Calculated properties

compound  symmetry  system  functional  remark  result
Ga2AlPAs2  I-4m2  -  GFN1-xTB (tight binding)  -  lowest optical phonon at the zone centre (negative if imaginary) 60.26 cm⁻¹
chalcopyrite CuInS2  I-42d  biaxially strained by +3% in the (001) plane, cell otherwise fixed  DFT (PBEsol)  -  lowest optical phonon at the zone centre (negative if imaginary) 74.96 cm⁻¹
Bi2OTe2  C2/m  -  HSE06+D3(BJ)  -  lowest optical phonon at the zone centre (negative if imaginary) 36.62 cm⁻¹
LiAlSe2O8  C2/m  -  DFT (PBEsol)  -  lowest optical phonon at the zone centre (negative if imaginary) 104.7 cm⁻¹; mean electronic relative permittivity 3.086; long-wavelength refractive index (mean over directions) 1.757
ZrTeHI  R3m  -  BEEF-vdW  -  lowest optical phonon at the zone centre (negative if imaginary) 86.08 cm⁻¹
Cd2Sn2AsBiSb2  C2  -  DFT (PBEsol)  -  lowest optical phonon at the zone centre (negative if imaginary) 25.64 cm⁻¹
Fr2MoCuI6 (francium molybdenum copper iodide)  Fm-3m  under an applied pressure of 1 GPa  DFT (r2SCAN)  not the ground state  lowest optical phonon at the zone centre (negative if imaginary) 15.86 cm⁻¹
In4NAs3  R3m  -1.6% (0001) biaxial strain  PET-OMat-S (machine-learned potential)  -  lowest optical phonon at the zone centre (negative if imaginary) 32.78 cm⁻¹
BaMg3S4 (barium magnesium sulfide)  P6_3/mmc  -  DFT (PBEsol)  -  lowest optical phonon at the zone centre (negative if imaginary) 39.77 cm⁻¹; mean electronic relative permittivity 5.866; long-wavelength refractive index (mean over directions) 2.422; birefringence (extraordinary less ordinary index) 0.096
CaCuPtSi2 (calcium copper platinum silicide)  I-4m2  -  MACE-MPA-0 (machine-learned potential)  -  lowest optical phonon at the zone centre (negative if imaginary) 77.78 cm⁻¹
Al3PAs2  Imm2  -  GFN1-xTB (tight binding)  -  lowest optical phonon at the zone centre (negative if imaginary) 67.64 cm⁻¹
chalcopyrite CuAlSe2  I-42d  +2.25% uniaxial strain along [110], other dimensions held  LC-ωPBE  -  lowest optical phonon at the zone centre (negative if imaginary) 67.84 cm⁻¹
In2Ga2AsP3  R3m  under an applied pressure of 1 GPa  DFT (r2SCAN)  -  lowest optical phonon at the zone centre (negative if imaginary) 43.74 cm⁻¹
Ti4Ag3Hg intermetallic  I4/mmm  -  DFT (PBEsol)  -  lowest optical phonon at the zone centre (negative if imaginary) 84.46 cm⁻¹
Sr2SCl2  R-3m  -  rev-vdW-DF2  -  lowest optical phonon at the zone centre (negative if imaginary) 69.18 cm⁻¹; mean lattice thermal conductivity at 300 K 3.354 W/(m K); lattice thermal conductivity across the c axis at 300 K 4.543 W/(m K); mean lattice thermal conductivity at 300 K with a single isotope of each element 3.377 W/(m K)
Sr2Cd4AlInSi2  C2  -  PET-MAD-S 1.6 (machine-learned potential)  -  lowest optical phonon at the zone centre (negative if imaginary) 50.02 cm⁻¹
KCdTlCl6 (potassium cadmium thallium chloride)  P312  -  DFT (PBEsol)  -  lowest optical phonon at the zone centre (negative if imaginary) 45.08 cm⁻¹; mean electronic relative permittivity 3.132; long-wavelength refractive index (mean over directions) 1.770
SrCaGe2Se4  P2/m  -2.4% (001) biaxial strain  DFT (PBEsol)  -  lowest optical phonon at the zone centre (negative if imaginary) 58.89 cm⁻¹; mean electronic relative permittivity 10.70; long-wavelength refractive index (mean over directions) 3.271
ordered AlP0.5As0.5  R-3m  +0.8% (0001) biaxial strain  DFT (r2SCAN)  -  lowest optical phonon at the zone centre (negative if imaginary) 81.54 cm⁻¹
TlPF6  R-3  on the lattice of TlAsF6  DFT (PBEsol)  -  lowest optical phonon at the zone centre (negative if imaginary) 22.98 cm⁻¹; mean electronic relative permittivity 2.210; long-wavelength refractive index (mean over directions) 1.487; birefringence (extraordinary less ordinary index) 0.040
Cd5SSeTe3  R3m  in the Hg5SSeTe3 lattice  DFT (PBEsol)  -  lowest optical phonon at the zone centre (negative if imaginary) 21.41 cm⁻¹
BaSrLa4Ca2O10  I422  -  r2SCAN+D3(BJ)-ATM  -  lowest optical phonon at the zone centre (negative if imaginary) -68.03 cm⁻¹; mean electronic relative permittivity 4.235; long-wavelength refractive index (mean over directions) 2.058; birefringence (extraordinary less ordinary index) -0.025
ordered Cd0.2Zn0.8S  R3m  -  hybrid DFT (HSE06)  -  lowest optical phonon at the zone centre (negative if imaginary) 39.74 cm⁻¹
D022 VNi3  -  +1.5% (001) biaxial strain  hybrid DFT (HSE06)  -  lowest optical phonon at the zone centre (negative if imaginary) 189.8 cm⁻¹
Cu2CdSiSSe3  Cm  [100] axis strained uniaxially by +1.6%  hybrid DFT (HSE06)  -  lowest optical phonon at the zone centre (negative if imaginary) 50.99 cm⁻¹
Mo3SSe5  P3m1  -  GFN1-xTB (tight binding)  doubtful: it relaxed to a cell whose proportions differ from the given one's by over 8%  lowest optical phonon at the zone centre (negative if imaginary) 17.60 cm⁻¹
YC (yttrium carbide)  R-3m  in the YB lattice  hybrid DFT (HSE06)  -  lowest optical phonon at the zone centre (negative if imaginary) -450.8 cm⁻¹
Au2BrI  P-421m  at 0.5 GPa  r2SCAN+D3(BJ)  -  lowest optical phonon at the zone centre (negative if imaginary) 21.31 cm⁻¹
gamma′-Ni3Al  Pm-3m  biaxially strained by +3.6% in the (110) plane, cell otherwise fixed  SevenNet-l3i5 (machine-learned potential)  -  lowest optical phonon at the zone centre (negative if imaginary) 159.8 cm⁻¹
Pt4Au intermetallic  R-3m  -  DFT (PBEsol)  -  lowest optical phonon at the zone centre (negative if imaginary) 36.03 cm⁻¹
LaAg2GeSi  I4mm  -  DFT (PBEsol)  -  lowest optical phonon at the zone centre (negative if imaginary) 82.08 cm⁻¹
YNbSe4 (yttrium niobium selenide)  C2/c  biaxially strained by +2% in the (010) plane, cell otherwise fixed  PET-MAD-S 1.6 (machine-learned potential)  -  lowest optical phonon at the zone centre (negative if imaginary) 59.46 cm⁻¹